Simulation summary

1. reduced-density amorphous InGaZnO₄ (ρ = 5.24 g cm⁻³), O atom (bonded to 1 In, 1 Ga and 1 Zn; 3.08 Å from the defect) at an O vacancy holding one H (charge +1; as H on metal; the missing O was bonded to 2 Ga and 1 Zn; nearest metals Ga at 1.8 Å, Ga at 1.9 Å, Zn at 2.6 Å, Zn at 3.0 Å and Zn at 3.2 Å): DFT (r2SCAN) (remark: such values missed their lab check; a learned potential made the glass) C_Q(¹⁷O) 5.35 MHz, asymmetry parameter of the nuclear quadrupole interaction 0.68